Computed values

[PBEsol+SOC] InSnCu4 (space group F-43m), on the lattice of InNbCu4: electronic DOS in a window of about ±0.2 eV centered on the Fermi energy = 0.231 states/eV per atom
[PBEsol] rhombohedral MgPbSeTe (space group R3m, rhombohedral), lattice fixed to that of PbCdSeTe: calculated band gap = 0.46 eV
[PBEsol] Ru4CoNi5 (space group P2/m): electronic DOS in a window of about ±0.4 eV centered on the Fermi energy = 1.381 states/eV per atom, spin polarization near E_F = -29.57 %, shear modulus (VRH average) = 121.2 GPa, E_Hill = 314.7 GPa, highest Gamma-point phonon wavenumber of the calculated cell = 282.2 cm^-1, highest spin moment of any atom = 1.806 μB
[PBEsol] monoclinic La6N4SeS (space group C2/m, monoclinic): K_0 = 111 GPa
[BEEF-vdW] Zr4PdHg (space group P4/mmm): V/N = 21.7 Å³/atom
[HSE06] NbRh2Al3 (space group P4/mmm): V/N = 14.2 Å³/atom
[HSEsol] CaCuPtSi2 (space group I-4m2), +2.4% biaxial strain in the (001) plane: V/N = 16.9 Å³/atom
[EAM (force field)] rhombohedral Al3PtTi2 (space group R-3m, rhombohedral) (remark: doubtful: it relaxed to a cell whose proportions differ from the given one's by over 8%; without LO-TO splitting): ω_max(Γ) = 431 cm^-1
[PBEsol] trigonal Ga2Ru3Mn (space group P-3m1, trigonal), lattice fixed to that of MnNi3Ga2: magnetic moment = 0.39 μB/atom
[DD-RSH-CAM] SOI2 (space group P21/m), on the lattice of SOBr2: calculated direct band gap = 1.688 eV
[MS2] KNaCdTe2 (space group I-4m2): V/N = 33.4 Å³/atom
[PBEsol] Ag3Ge (space group Pm-3m): electronic DOS in a window of about ±0.2 eV centered on the Fermi energy = 0.330 states/eV per atom, ⟨v_F⟩ = 10.14 10⁵ m/s, Drude ħω_p (rms average over x, y and z) = 7.596 eV, directionally averaged resistivity–mean free path product = 9.329 10⁻¹⁶ Ω m²
[r2SCAN] tetragonal Sr4GeSe5 (space group I4, tetragonal): V/N = 29.8 Å³/atom
[WC] trigonal TlLiGeF6 (space group P312, trigonal): calculated band gap = 4.96 eV
[r2SCAN] rhombohedral NiLaSi2 (space group R-3m, rhombohedral), lattice fixed to that of SrNiSi2: bulk resistivity at room temperature = 21.6 uOhm cm
[r2SCAN] tetragonal MgIn (space group P4/mmm, tetragonal): lowest q = 0 optical phonon frequency ν_opt (minus sign if imaginary) = 140.1 cm^-1